DFT results

When Co₂NBr in No. 156 is calculated with PBEsol (remark: doubtful), the magnetic moment per atom is 0.24 μB/atom.